Simulation summary

Q: What does DFT-PBEsol give for Al5Ta3 (P4/mmm, no. 123)?
A: The lowest zone-centre optic mode frequency (negative when imaginary) is 89.34 cm-1, the phonon contribution to the basal-plane electrical resistivity at room temperature is 38.65 micro-ohm cm, the ρ_ph(300 K) along c is 56.64 micro-ohm cm and the 300 K electron mean free path is 6.386 nm.

Q: What does DFT (r2SCAN) give for L12 TiPd3 (Pm-3m) (-1.6% uniaxial strain along [001]) (remark: doubtful)?
A: The N(E) within ~0.2 eV of E_F is 0.319 states/eV per atom.

Task: estimate the DFT (LDA) result for TiPd (P4/mmm, no. 123) (in the unit cell of PdCd).
Answer: N(E) within ~0.2 eV of E_F 1.540 states/eV per atom and avg. Fermi velocity v_F 3.237 10⁵ m/s

Q: What does DFT (r2SCAN) give for fluorite-type PtSn2 (Fm-3m)?
A: The electron-phonon coupling parameter is 0.345 and the 300 K electron mean free path is 13.97 nm.

Q: What does DFT (LDA) give for AuCu2In (P-3m1)?
A: The enthalpy of formation is 0.14 eV atom⁻¹.

Task: estimate the DFT-PBEsol result for rock-salt TaC (Fm-3m, no. 225) (at a pressure of 7.5 GPa).
Answer: elastic stiffness c44 188.5 GPa, Hill-averaged Poisson ratio 0.235, longitudinal wave speed c_L in a polycrystal 6.856 km s⁻¹, transverse wave speed c_T in a polycrystalline solid 4.037 km s⁻¹ and Θ_D (elastic) 604.3 K
In the lab, TaC (B1, Fm-3m) at ambient pressure shows a C44 of 190 GPa (single crystal, neutron data). In the lab, TaC (Fm-3m) at ambient pressure shows a Poisson's ratio of 0.24 (298 K). In the lab, TaC (NaCl type, Fm-3m) at ambient pressure shows a Debye temperature of 459 K (298 K, diffraction, X-ray Debye-Waller factors).

Task: estimate the DFT-PBEsol result for Pb3SnTe4 (Pm-3m, no. 221).
Answer: enthalpy of formation -0.35 eV atom⁻¹

Q: What does DFT (LDA) give for Mo2CAl (P-6m2, no. 187)?
A: The mean atomic volume is 12.7 A^3/atom.